HSE06-D3(BJ)//r2SCAN+rVV10 gives the reaction NH3(g) → NH2* + H* (dissociative adsorption) at neighbouring atoms of two dimers in one row (bare Si and bare Si) on otherwise H-terminated Si(001)-(2×1) (2.36 nm² surface cell) (remark: r2SCAN+rVV10 missed its lab check on barriers) a surface reaction barrier from the adsorbed reactant, E_act of 0.50 eV, a transition state energy with respect to the isolated reactants of -0.89 eV and an activation energy for the back reaction of 1.57 eV.
HSE06-D3(BJ)//r2SCAN+rVV10 with a ωB97M-V cluster correction gives the etch step (*O)SiF3 + H(g) → *O• + SiHF3(g) (H• breaking the last Si-O back bond, from the Si side; once the site has reacted with 2 HF) on α-cristobalite SiO₂(101) with 4.9 × 10¹⁴ F atoms per cm² (1.63 nm² surface cell) (remark: r2SCAN+rVV10 missed its lab check on barriers; semilocal DFT tends to lower or remove radicals' barriers) a forward activation barrier starting from the adsorbed reactant of 2.45 eV, a TS energy relative to separated reactants of 2.49 eV, a reverse activation barrier relative to the adsorbed products of 0.76 eV and an overall activation barrier including product desorption (maximum energy increase from any state to a subsequent one) of 2.49 eV.